DFT results

According to HSE06@PBE, IF₃ [No. 36] (applied [001]–[010] shear of +4.5%) has a calculated min. direct gap of 3.285 eV.
According to HSE06+D4, diamond (C) (-1.5% biaxial strain in (001), no Poisson relaxation) has a calculated min. direct gap of 6.908 eV. Measurements on unstrained C (diamond, Fd-3m) find a smallest direct gap of 7.02 eV (single crystal, 295 K, type IIb, optical).
At the GW (G0W0@PBE) level, La2O3 [P6/mmm] (started as P-62m) shows a calculated min. direct gap of 2.998 eV. In the lab, La2O3 (C-form, Ia-3) shows an optical gap of 5.6 eV (film, onset of strong absorption, UV absorption edge).
At the DFT (PBE) level, ordered Sc₀.₈₇₅In₀.₁₂₅N [No. 65] shows a calculated min. direct gap of 0.184 eV.